Calculated properties

formula, space group, system, method, remark, result
α-quartz SiO2, "P3221, No. 154", "vanadium dopant on a Si site, net spin 1 μB at charge 0 and 2 μB at charge -1", HSE06 + one-dimensional multiphonon theory, "such values missed their lab check badly, and real capture can be far faster", "σn(T = 300 K) for direct multiphonon capture of an electron at a defect of charge 0 1.7e-19 cm²; σn(T = 150 K) for direct multiphonon capture of an electron at a defect of charge 0 9.9e-20 cm²; σn(T = 450 K) for direct multiphonon capture of an electron at a defect of charge 0 4.3e-19 cm²; electron capture coefficient Cn at 300 K by direct multiphonon capture, initial charge state 0 2.9e-12 cm³/s; activation energy of the electron capture cross-section near 300 K, charge state 0 0.04 eV"
4H-SiC, P63mc, "interstitial H, net spin 1 μB at charge 0 and 0 μB at charge -1, in a metastable form at charge -1", DD-r2SCAN + one-dimensional multiphonon theory with HSE06 coupling, "one charge is never the lowest (negative U); from an extrapolated curve; other routes probably dominate; such values missed their lab check badly, and real capture can be far faster", "direct multiphonon hole capture cross-section at 300 K, charge state -1 1.3e-19 cm²"
m-HfO2, -, "Te dopant on an O site, on the O site with 3 Hf neighbours at a mean 2.08 Å, net spin 1 μB at charge +1 and 0 μB at charge 0", r2SCAN + one-dimensional multiphonon theory with HSE06 coupling, "it has rearranged away from the named sites; one charge is never the lowest (negative U); other routes probably dominate; depends on where the coupling is taken; such values missed their lab check badly, and real capture can be far faster", σn(T = 300 K) for direct multiphonon capture of an electron at a defect of charge +1 5.4e-20 cm²
β-Si3N4, "P63/m, No. 176", "complex formed by a Ge dopant on a Si site and a N vacancy defect, on the N site with 3 Si neighbours at a mean 1.73 Å, net spin 1 μB at charge 0 and 0 μB at charge -1, in a metastable form at charge -1", HSE06 + one-dimensional multiphonon theory, "depends on where the coupling is taken; such values missed their lab check badly, and real capture can be far faster", "σn(T = 300 K) for direct multiphonon capture of an electron at a defect of charge 0 1.3e-21 cm²; σn(T = 150 K) for direct multiphonon capture of an electron at a defect of charge 0 3.8e-22 cm²; σn(T = 450 K) for direct multiphonon capture of an electron at a defect of charge 0 5.7e-21 cm²; electron capture coefficient Cn at 300 K by direct multiphonon capture, initial charge state 0 1.8e-14 cm³/s; activation energy of the electron capture cross-section near 300 K, charge state 0 0.08 eV"